We ran optB88-vdW on CaZn2Si (space group R-3m) and found that its ΔE_f is -0.18 eV atom⁻¹.

We ran HSE06 on ordered Cs1.5Rb0.5AuAs0.5P0.5 (space group Pm) (using the Cs3KAu2AsP cell parameters) and found that its theoretical band gap is 1.34 eV.